Calculated properties

optB88-vdW//r²SCAN+rVV10 run on pristine Ru(0001), reaction Hf(MeCp)2Me(OMe) → Hf(MeCp)2(OMe)* + Me* (Hf(MeCp)2Me(OMe) = methoxo(methyl)bis(methylcyclopentadienyl)hafnium) at a full inhibitor layer of butanal (bound by butanal → C4H7O* + ½ H2; 3.8 per nm²), 1.57 nm² cell (remark: not checked against measurements) finished: ΔE_TS (vs. separated reactants) = 0.65 eV, barrier height measured from the adsorbed state = 1.66 eV, E_TS(inhibited) − E_TS(uninhibited), each at its best site = 1.95 eV
rev-vdW-DF2//r²SCAN+rVV10 run on a-Si3N4 with an areal density of 4.3 per nm² for NH2 and 4.3 per nm² for NH, reaction N-[C4H8O]* + Mo(NtBu)2(NMe2)2 → N-Mo(NtBu)2(NMe2)* + [C4H8O]NMe2* (Mo(NtBu)2(NMe2)2 = bis(tert-butylimido)bis(dimethylamido)molybdenum) at a full inhibitor layer of butanal (bound by butanal → C4H8O*; 0.9 per nm²), 1.16 nm² cell (remark: not checked against measurements; from a constrained structure, not a true saddle; its edge-sharing tetrahedra may be unusually reactive; one patch of a glass that a learned potential made; the slab has a lower form) finished: ΔE_TS (vs. separated reactants) = 4.14 eV
ωB97M-V//r²SCAN+rVV10 run on amorphous SiO2 surface bearing 4.1 OH groups per nm², reaction O-H* + Ta(NMe2)5 → O-Ta(NMe2)4* + HNMe2 (Ta(NMe2)5 = pentakis(dimethylamido)tantalum) at a full inhibitor layer of (dimethylamino)trimethylsilane (bound by SiMe3(NMe2) + H* → SiC3H9* + C2H7N; 2.8 per nm²), 1.45 nm² cell (remark: not checked against measurements; a higher saddle may lie on the way; one patch of a glass that a learned potential made; the slab has a lower form) finished: ΔE_TS (vs. separated reactants) = 2.03 eV, barrier height measured from the adsorbed state = 2.79 eV, E_TS(inhibited) − E_TS(uninhibited), each at its best site = 3.18 eV
r²SCAN+rVV10 run on pristine W(110), reaction Mo(C6H6)2 → C12H11Mo* + H* (by C-H scission) at a full inhibitor layer of (dimethylamino)trimethylsilane (bound by SiMe3(NMe2) → SiC5H14N* + ½ H2; 2.0 per nm²), 1.48 nm² cell (remark: not checked against measurements; a structure isn't fully relaxed; the inhibitors move aside, over an unknown barrier) finished: ΔE_TS (vs. separated reactants) = 1.07 eV, E_TS(inhibited) − E_TS(uninhibited), each at its best site = 4.92 eV
HSE06-D3(BJ)//r²SCAN+rVV10 run on amorphous Al2O3 surface bearing 7.2 OH groups per nm², reaction Mo(CO)6 → Mo(CO)5* + CO at a full inhibitor layer of acetylacetone (enol) (bound by Hacac + OH* → C5H7O2* + H2O; 3.6 per nm²), less one molecule per cell,, 1.11 nm² cell (remark: not checked against measurements; one patch of a glass that a learned potential made; the slab has a lower form) finished: ΔE_TS (vs. separated reactants) = 1.29 eV, barrier height measured from the adsorbed state = 1.83 eV, energy change of reaction from isolated reactants to adsorbed products = 1.07 eV, ΔE_rxn (separated reactants → separated products) = 0.82 eV
ωB97M-V//r²SCAN+rVV10 run on amorphous HfO2 surface bearing 6.7 OH groups per nm², reaction O-H* + Ru(tmm)(CO)3 → O-Ru(CO)3(tmm·H)* (Ru(tmm)(CO)3 = tricarbonyl(trimethylenemethane)ruthenium) at a full inhibitor layer of 3-hexyne (bound by hexyne + H* → C6H11*; 2.5 per nm²), 1.19 nm² cell (remark: not checked against measurements; one patch of a glass that a learned potential made) finished: ΔE_TS (vs. separated reactants) = 2.06 eV, barrier height measured from the adsorbed state = 2.70 eV, E_TS(inhibited) − E_TS(uninhibited), each at its best site = 1.51 eV, energy change of reaction from isolated reactants to adsorbed products = 0.46 eV